Calculated properties

1. cubic SrF$_2$(110) with a cubic KMgF$_3$(110) overlayer, fit 2: r2SCAN+rVV10 with HSE06 band edges valence-band edge of the film above that of the substrate -0.202 eV, conduction-band edge of the film above that of the substrate 0.525 eV
2. SrSnO$_3$/Pb$_{0.5}$Sr$_{0.5}$ZrO$_3$ heterostructure, (001) orientation, at the in-plane lattice constant of LaInO$_3$: a dielectric-dependent hybrid + SOC valence-band edge of the first layer above that of the second layer -1.38 eV, calculated energy gap of the first layer 3.94 eV, calculated energy gap of the second layer 4.33 eV
3. hexagonal NbSi$_2$(10$\bar{1}$0)/cubic Ge(110), fit 2: r2SCAN+rVV10 (remark: this method failed a lab check: work of separation) interfacial work of separation 2.33 J m⁻²
4. Ga$_{0.5}$In$_{0.5}$As/Al$_{0.375}$In$_{0.625}$As heterostructure, (001) orientation, at the in-plane lattice constant of InP: HSE06 + SOC conduction-band edge of the second layer above that of the first layer 0.335 eV, valence-band edge of the first layer above that of the second layer 0.162 eV, calculated energy gap of the first layer 0.652 eV, calculated energy gap of the second layer 1.15 eV
5. P6/mmm YCu5(10-10) on Fm-3m MgO(100): r2SCAN+rVV10 shortest nearest-neighbour distance across the interface 2.36 angstrom, interface dipole Δ 1.38 eV
6. Fm-3m AgBr(100) on Cmcm Ta3N5(001): r2SCAN+rVV10 interfacial work of separation 1.06 J m⁻², shortest nearest-neighbour distance across the interface 2.31 angstrom, interface dipole Δ 1.27 eV
7. In0.3125Ga0.6875Sb/In0.125Al0.875As0.4375Sb0.5625 on In0.125Al0.875Sb(001): HSE06 + SOC conduction-band edge of the second layer above that of the first layer 0.400 eV, valence-band edge of the first layer above that of the second layer 0.479 eV, calculated energy gap of the first layer 0.299 eV, calculated energy gap of the second layer 1.18 eV
8. orthorhombic Cu$_3$Sn(001)/trigonal SrZn$_2$P$_2$(10$\bar{1}$1): r2SCAN+rVV10 shortest nearest-neighbour distance across the interface 2.49 angstrom, interface dipole Δ 0.863 eV
9. CaCu5-type ThIr$_5$(0001)/β-Li$_3$Sb(110), fit 2: r2SCAN+rVV10 (remark: this method failed a lab check: work of separation) interfacial work of separation 2.83 J m⁻²
10. cubic NaCl(100)/cubic GaP(110), fit 2: r2SCAN+rVV10 interfacial work of separation 0.197 J m⁻², shortest nearest-neighbour distance across the interface 2.59 angstrom, interface dipole Δ -1.21 eV
11. Si0.0625Ge0.9375/Si on Si(001): HSE06 + SOC conduction-band edge of the second layer above that of the first layer -0.360 eV, valence-band edge of the first layer above that of the second layer 0.984 eV, calculated energy gap of the first layer 0.498 eV, calculated energy gap of the second layer 1.12 eV
12. ZnBe$_2$Ni$_4$ in I4mm, partner: GaN(10-10): r2SCAN work of adhesion to the (10$\bar{1}$0) face of GaN calculated with the r²SCAN meta-GGA 2.45 J m⁻², r2SCAN wetting ratio W$_a$/W$_c$ on GaN(10$\bar{1}$0) substrates 0.57